Task: estimate the r²SCAN result for a Zn atom (bonded to 4 O; 3.23 Å from the defect) at interstitial H (charge -1; as H on metal; nearest metals Zn at 1.6 Å, Zn at 1.8 Å, Zn at 3.1 Å, Zn at 3.2 Å and Ga at 3.3 Å) in amorphous Ga-Zn oxide (Ga:Zn = 1:5) (remark: not checked against measurements; a learned potential made the glass; usually not the lowest form at this charge; without the cell's charged background, about 0.2 eV higher per unit of positive charge; with the core hole its sign may differ).
Answer: ΔE_B(Zn 1s, initial state) with respect to the pristine-film Zn average 0.21 eV and Zn 1s binding energy shift in the initial-state approximation, relative to the same atom without the defect 0.01 eV